Calculations on C$_{12}$H$_{19}$NO$_{6}$ in P2$_{1}$ with r2SCAN+rVV10 shifted to the HSE06 gap yield a principal index of refraction at λ = 589 nm with vibration direction 28° from c of 1.61, a refractive index along the b axis at 589 nm of 1.65 and a n (λ = 589 nm, E at 50° to a) of 1.66.